layered hexagonal Al0.67Sc0.33N with its layers held flat and As on 4.17% of the anion sites, stress-free, one quasi-random Al32Sc16N46As2 cell / HSE06 on r²SCAN+rVV10 geometries (remark: this method missed its lab check) / calculated band gap (counting any defect levels): 2.33 eV
β-Si3N4(0001) surface with 6.0 F and 6.0 NH per nm², Cl atom (bonded to Ta; Cl-Ta 2.30 Å; one of 4 alike) of intact adsorbed TaCl5, coverage 0.67 per nm² / r²SCAN on r²SCAN+rVV10 geometries / Bader charge of Cl (ground state): -0.50 e / Bader charge of Cl (with the core hole, counting its charge): 0.10 e / adsorbate's gain of Bader electrons with the core hole (which overstates the charge transfer): 0.07 / range of the initial-state Cl 2p3/2 shifts over the like atoms (highest less lowest): 0.10 eV
Q³ α-cristobalite SiO2(101) surface (4.9 SiOH nm⁻²), band of the bend of OH bonded to Si (the 2nd highest in wavenumber of 4 such; one mode per cell) at the reacting site after the step O-H* + Si(nPr)(OMe)3 → O-Si(nPr)(OMe)2* + MeOH, 1.6 nm² cell / DFT (PBEsol) (remark: not checked against measurements; the product may have lower forms; rough, from few k-points) / infrared intensity (per cell, summed over both in-plane directions): 73 km/mol
gaseous Mn(MeCp)(CO), name: carbonyl(methylcyclopentadienyl)manganese / G0W0@ωB97X-D3(BJ)//ωB97X-D3(BJ) (remark: not checked against measurements) / binding energy of occupied level 25 (counted from the highest, with levels of like energy grouped): 18.2 eV / binding energy of occupied level 26 (counted from the highest, with levels of like energy grouped): 21.4 eV / binding energy of occupied level 27 (counted from the highest, with levels of like energy grouped): 22.4 eV / binding energy of occupied level 28 (counted from the highest, with levels of like energy grouped): 23.9 eV / binding energy of occupied level 29 (counted from the highest, with levels of like energy grouped): 26.9 eV / binding energy of occupied level 30 (counted from the highest, with levels of like energy grouped): 33.6 eV
amorphous Ga-Zn-O with Ga:Zn = 5:1, Ga atom (bonded to 4 O; to 5 O without the defect; 2.08 Å from the defect) at an O vacancy (charge +2; the missing O was bonded to 2 Ga and 1 Zn; nearest metals Ga at 2.0 Å, Ga at 2.1 Å, Zn at 2.5 Å, Ga at 3.6 Å and Zn at 3.7 Å) / DFT (r2SCAN) (remark: not checked against measurements; a learned potential made the glass; without the cell's charged background, about 0.2 eV higher per unit of positive charge; with the core hole its sign may differ) / initial-state Ga 1s binding-energy shift (relative to its element's mean in the defect-free film): 0.59 eV / initial-state Ga 1s binding-energy shift (relative to the same atom without the defect): 0.60 eV
solid Zn2(C9H18NO)2(Et)2 (C9H18NO has SMILES CC1(C)CCCC(C)(C)N1[O-]), molecular crystal, space group P-1, 1 formula unit per primitive cell, an ordered model of a disordered crystal / r²SCAN-D4//rev-vdW-DF2 (remark: the same calculation in rev-vdW-DF2 missed its lab check on differences between like compounds; melting and decomposition are ignored; this method overstates metal-organics' vapor pressures, on average over tenfold) / log10 of the vapor pressure in Pa (25 °C): -2.8 / log10 of the vapor pressure in Pa (125 °C): 2.6 / log10 of the vapor pressure in Pa (175 °C): 4.3 / log10 of the vapor pressure in Pa (225 °C): 5.7 / sublimation temperature at a vapor pressure of 1 Torr: 387 K
the reaction 5 MoCl4(g) + 29/3 SiH3N(CH3)2(g) → Mo5Si3(s) + 20/3 SiHCl3(g) + 29/3 CH3NCH2(g) + 16 H2(g) / optB88-vdW//rev-vdW-DF2 (remark: this method missed its lab check, putting depositions too far uphill) / electronic reaction energy: -1.42 eV / reaction free energy with each gas at 1 bar (200 °C): -13.04 eV / reaction free energy with each gas at 1 bar (300 °C): -15.03 eV / reaction free energy with each gas at 1 bar (400 °C): -17.05 eV
tetragonal strontium titanium oxide, Os atom occupying a Ti lattice site, charge -1, spin 1/2, about C4h symmetry, nucleus: Ti with 6 O at 1.90 to 1.99 Å, 3.89 Å from the atom with the most spin, mean of 4 alike / r²SCAN on HSE06 geometries (remark: not checked against measurements; some of the distortion may be the host's own) / quadrupole coupling eQVzz/h of ⁴⁷Ti: 4.39 MHz
diamond-cubic Ge (space group Fd-3m), Bi on Ge's site next to S on Ge's site, net spin 1 μB at charge 0 and 0 μB at charge -1 / hybrid DFT (HSE06) (remark: it has rearranged away from the named sites; one charge is never the lowest (negative U)) / mass-weighted displacement ΔQ between the charge states (0/-1): 5.29 amu^½ Å / largest displacement of an atom between the charge states (0/-1): 0.38 Å
isolated Y adatom on a 1T-SnS2 monolayer / DFT (PBEsol) (remark: the same calculation in r2SCAN+rVV10 missed its lab check on barriers) / hopping diffusion barrier in the easiest direction: 1.033 eV
4H-carborundum, P atom occupying a C lattice site neighboring a Mg atom occupying a Si lattice site, on the quasi-cubic site of C and the quasi-cubic site of Si, net spin 2 μB at charge +1 and 1 μB at charge 0 / hybrid DFT (HSE06) (remark: the spin is unsure) / mass-weighted displacement ΔQ between the charge states (+1/0): 0.92 amu^½ Å / largest displacement of an atom between the charge states (+1/0): 0.07 Å
Cr at the (11-21)[1-100] symmetric tilt grain boundary in hcp Ru, substituting for Ru 1.9 Å from the boundary plane, one solute atom per 0.84 nm² / DFT (r2SCAN) (remark: this method missed its lab check) / segregation energy from a substitutional site in bulk Ru (negative if bound): -0.12 eV